crystal, space group, method, result
Li4Pa3PuS8, R-3m, r²SCAN, distance to the convex hull 52 meV atom⁻¹; atomization energy per atom 5.02 eV per atom; D_calc 6.11 g/cm³
HfZr2NiPd3As4, Pm, r²SCAN, ρ × λ (worst axis) 252 ×10⁻¹⁶ Ω m²
LiPuZrS4, Imma, r²SCAN, magnitude of the Pu spin magnetic moment with spin-orbit coupling 4.46 μB; spin contribution to the total magnetic moment with SOC 4.84 μB per formula unit
CaLa3Ir8, R3m, r²SCAN, spectral extent of optical hyperbolicity 0.00 eV; average interband dielectric loss factor ε″ over the 800–2500 nm band 62